{"compound": "amorphous GeS₂ network", "system": "reaction Ge-S + NH3 → Ge-NH2 + H-S of one molecule with one Ge-S bond, at one 2.21 Å bond picked as typical, with the attacked Ge bonded to 4 S, and the leaving S to 2 Ge at an angle of 99° to the bond, with the molecule beside it, before it reacts", "method": "r2SCAN+rVV10", "remark": "a learned potential made the glass", "d(Ge–S) between the attacked and leaving atoms [angstrom]": 2.24, "internuclear distance r between the attacked germanium and the nitrogen of the attacking molecule [angstrom]": 2.28, "interatomic distance between the reacting molecule's N and the migrating H [angstrom]": 1.03, "distance d(S–H) between the leaving and transferred atoms [angstrom]": 2.96}